DFT results

crystal  space group  case  theory  theoretical bandgap [eV]
ordered W₀.₅Mo₀.₅N  Imm2, No. 44  -1% strain applied along the [100] axis  PBE  0.00